[r2SCAN+rVV10] 1-dimethylamino-2-methyl-2-propanol adsorbed on α-cristobalite SiO2(101) with 4.9 single silanols per nm², undissociated, 0.61 molecules/nm²: shortest H···N hydrogen-bond distance (surface O-H donor) = 1.52 angstrom, largest adsorption-induced change in C-O bond length = 0.022 angstrom, largest adsorption-induced change in O-H bond length = 0.019 angstrom, largest adsorption-induced change in C-N bond length = 0.015 angstrom